Calculated properties

RPBE on rescaled r²SCAN geometries gives Cl trapped at a vacancy of N in trigonal niobium nitride Nb2N (P-31m) (lowest-energy N site) (remark: not checked against measurements; the lowest interstitial has a host atom off its site, which may take a high barrier to reach; in the undisturbed crystal it would dissolve less, bind to vacancies more strongly and perhaps move faster) a log₁₀ cv for 50% Cl trapping at 100 °C (cv in vacancies per host atom) of -29.3, a log₁₀ cv for 50% Cl trapping at 400 °C (cv in vacancies per host atom) of -16.2 and a log₁₀ cv for 50% Cl trapping at 800 °C (cv in vacancies per host atom) of -10.1.